Q: What does r2SCAN+D3(BJ) give for a two-dimensional (2D) nanosheet of Sn3TeSe8 (R-3m) (2-layer)?
A: The cleaving energy is 0.30 J/m2.

Task: estimate the r2SCAN+D3(BJ) result for a sheet of HfSn2S6 (P-31m) (3 layers).
Answer: cleaving energy 0.30 J/m2

Task: estimate the HSE06+D3 result for a two-dimensional (2D) nanosheet of YHBrI (P63mc) (3-layer).
Answer: cleaving energy 0.18 J/m2

Q: What does PET-OMAD-S+D3(BJ) (machine-learned potential) give for a two-dimensional (2D) nanosheet of Li2PdI6 (P-31m) (2-layer)?
A: The cleaving energy is 0.40 J/m2.

Task: estimate the r2SCAN+D3(BJ) result for a two-dimensional (2D) nanosheet of PtTa2S4Se2 (C2/m) (1L).
Answer: cleaving energy 0.44 J/m2

Q: What does r2SCAN+D3(BJ) give for a two-dimensional (2D) nanosheet of MgSn3O4 (C2/m) (1L)?
A: The cleaving energy is 0.42 J/m2.

Q: What does optB88-vdW give for a sheet of PtSSe (R-3m) (4 layers)?
A: The cleaving energy is 0.57 J/m2.

Q: What does HSE06+D3 give for a two-dimensional (2D) nanosheet of Ca2CdI6 (P-31m) (4-layer)?
A: The cleaving energy is 0.13 J/m2.

Task: estimate the r2SCAN+D3(BJ) result for a two-dimensional (2D) nanosheet of Sr2TeBr2 (R-3m) (3-layer).
Answer: cleaving energy 0.17 J/m2

Task: estimate the r2SCAN+D3(BJ) result for a two-dimensional (2D) nanosheet of ZrSnS2Se2 (Cm) (1L).
Answer: cleaving energy 0.30 J/m2

Q: What does r2SCAN+D3(BJ) give for a two-dimensional (2D) nanosheet of PdGeSe4 (P2/m) (1L)?
A: The cleaving energy is 0.34 J/m2.

Task: estimate the MACE-MPA-0+D3(BJ) (machine-learned potential) result for a two-dimensional (2D) nanosheet of Mo2S2SeTe (Pm) (1L).
Answer: cleaving energy 0.54 J/m2